r2SCAN predicts that Al4GaNAs4 (I-4) has a hole mass (harmonic mean over directions) of 0.728 m_e.

r2SCAN+D3(BJ) gives TiSn3S4Se4 (P3m1) (remark: doubtful) a hole mass (harmonic mean over directions) of 0.534 m_e.

mTASK predicts that Li2H4O2BrI (Pmm2) (remark: doubtful) has a hole mass (harmonic mean over directions) of 0.935 m_e.

rVV10 predicts that ZrSn3SSe7 (P3m1) (remark: doubtful: the gap is so narrow that the bands may be inverted) has a hole mass (harmonic mean over directions) of 0.541 m_e.

TASK predicts that Zn2SeTe (Pmn21) has a hole mass (harmonic mean over directions) of 0.433 m_e.

r2SCAN gives In4AlP5 (I-4) a hole mass (harmonic mean over directions) of 0.224 m_e.

vdW-DF3-opt2 gives Ba3SSe2 (P-3m1) a hole mass (harmonic mean over directions) of 0.506 m_e.

LDA gives CsK2Cu3As2 (R-3m) a hole mass (harmonic mean over directions) of 0.474 m_e.

r2SCAN gives Li2Mg2AsP (P-4m2) (m/n superlattice, m = 1, n = 1) a hole mass (harmonic mean over directions) of 0.373 m_e.

r2SCAN+D3(BJ)-ATM predicts that Mg3ScGaO6 (R3m) has a hole mass (harmonic mean over directions) of 1.314 m_e.

r2SCAN gives SrCd2TeO6 (R-3) (remark: doubtful) a hole mass (harmonic mean over directions) of 3.119 m_e.

r2SCAN+rVV10 predicts that BaPbPtO3 (C2/m) has a hole mass (harmonic mean over directions) of 1.579 m_e.